Compound & Case & Functional & Remark & Result \\
\hline
cyclo[CH$_{2}$CH$_{2}$CH$_{2}$CH$_{2}$CH$_{2}$CH$_{2}$CH$_{2}$CH]_ads → cyclo[CH$_{2}$CH$_{2}$CH$_{2}$CH$_{2}$CH$_{2}$CH$_{2}$CHCH]_ads + H_ads at the iridium (211) surface & - & optB88-vdW//rev-vdW-DF2 & the same calculation in rev-vdW-DF2 missed its lab check & E$_{TS}$ − E$_{IS}$, with the adsorbed reactant as initial state 0.38 eV \\
CH$_{2}$C(O)CHCCH(a) → CH$_{2}$CCHCCH(a) + O(a) on the Mo(110) facet & - & r2SCAN+rVV10//rev-vdW-DF2 & the same calculation in rev-vdW-DF2 missed its lab check & E$_{TS}$ − E$_{IS}$, with the adsorbed reactant as initial state 0.80 eV \\
HCOO(a) → CO$_{2}$(a) + H(a) on the Rh(211) facet & - & RPBE//rev-vdW-DF2 & - & E$_{TS}$ − E$_{IS}$, with the adsorbed reactant as initial state 1.46 eV \\
the reaction SiF3CH3* → CH3* + SiF3* on Si-terminated CoSi2(111) & - & RPBE//rev-vdW-DF2 & the reactant is unbound in this method, so this means little & E$_{TS}$ − E$_{IS}$, with the adsorbed reactant as initial state 2.45 eV \\
SiBr$_{3}$I* → SiBr$_{2}$I* + Br* on the Si-terminated tetragonal MoSi$_{2}$(112) surface & - & optB88-vdW//rev-vdW-DF2 & the same calculation in rev-vdW-DF2 missed its lab check; an adsorbate has partly split & E$_{TS}$ − E$_{IS}$, with the adsorbed reactant as initial state 0.10 eV \\
*CH$_{3}$NHC → *CH$_{3}$NC + *H on the Al/Co-terminated CoAl(110) facet & - & optB88-vdW//rev-vdW-DF2 & the same calculation in rev-vdW-DF2 missed its lab check & E$_{TS}$ − E$_{IS}$, with the adsorbed reactant as initial state 1.40 eV \\
loss of one Br atom from adsorbed Al(CH$_{3}$)$_{2}$BrCl to the surface, forming Al(CH$_{3}$)$_{2}$Cl* and Br*, on Al-terminated Al$_{3}$Ti(110) & - & rev-vdW-DF2 & this method missed its lab check & E$_{TS}$ − E$_{IS}$, with the adsorbed reactant as initial state 0.49 eV \\
loss of one Cl atom from adsorbed SiBr$_{2}$Cl to the surface, forming SiBr$_{2}$* and Cl*, on Si-terminated NbSi$_{2}$(10-12) & - & RPBE//rev-vdW-DF2 & - & E$_{TS}$ − E$_{IS}$, with the adsorbed reactant as initial state 0.27 eV \\
CH$_{3}$NH$_{2}$* decomposition to CH$_{3}$* + NH$_{2}$* on an Ni-terminated δ-Ni$_{2}$Si(100) slab with axes labelled so that b < a < c & - & rev-vdW-DF2 & this method missed its lab check & E$_{TS}$ − E$_{IS}$, with the adsorbed reactant as initial state 1.88 eV; transition-state energy referenced to the vapour-phase reactant 0.45 eV \\
dissociation of adsorbed Ti(CH$_{3}$)$_{2}$ into adsorbed Ti(CH$_{3}$) and CH$_{3}$ on the Si-terminated C54 TiSi$_{2}$(111) surface & - & RPBE//rev-vdW-DF2 & the saddle is mainly another motion than the bond's breaking & E$_{TS}$ − E$_{IS}$, with the adsorbed reactant as initial state 0.48 eV \\
elementary step cyclo[C(CH(CH$_{3}$)$_{2}$)CH$_{2}$CH$_{2}$CH(CH$_{3}$)CHCH]* -> cyclo[C(CH(CH$_{3}$)$_{2}$)CH$_{2}$CH$_{2}$C(CH$_{3}$)CHCH]* + H* on the Ru(0001) surface & - & RPBE//rev-vdW-DF2 & - & E$_{TS}$ − E$_{IS}$, with the adsorbed reactant as initial state 0.59 eV \\
CH$_{3}$CH(a) → CH$_{3}$C(a) + H(a) on the Pt(111) facet & - & RPBE//rev-vdW-DF2 & - & E$_{TS}$ − E$_{IS}$, with the adsorbed reactant as initial state 0.21 eV \\
CH$_{3}$CH(CH$_{3}$)NC(CH$_{3}$)NC(CH$_{2}$)CH$_{2}$(a) → CH$_{3}$CH(CH$_{2}$)NC(CH$_{3}$)NC(CH$_{2}$)CH$_{2}$(a) + H(a) on the Cu(111) facet & - & RPBE//rev-vdW-DF2 & - & E$_{TS}$ − E$_{IS}$, with the adsorbed reactant as initial state 1.55 eV \\
reaction ring-C6* → chain-C6* on Ni/Si-terminated NiSi(111) & chain-C6: a chain of bare carbon atoms, ring-C6: a ring of bare carbon atoms & r2SCAN+rVV10//rev-vdW-DF2 & the same calculation in rev-vdW-DF2 missed its lab check; the surface itself rearranges & E$_{TS}$ − E$_{IS}$, with the adsorbed reactant as initial state 2.14 eV \\
the reaction CNH* → CN* + H* on Al-terminated RuAl(100) & - & RPBE//rev-vdW-DF2 & a much lower path may exist & E$_{TS}$ − E$_{IS}$, with the adsorbed reactant as initial state 1.36 eV \\
CH$_{2}$CCHCCH_ad → CHCCHCCH_ad + H_ad on PtSi (011) (Si-terminated, axes b < a < c) & - & r2SCAN+rVV10//rev-vdW-DF2 & the same calculation in rev-vdW-DF2 missed its lab check & E$_{TS}$ − E$_{IS}$, with the adsorbed reactant as initial state 1.80 eV; transition-state energy referenced to the vapour-phase reactant -1.99 eV \\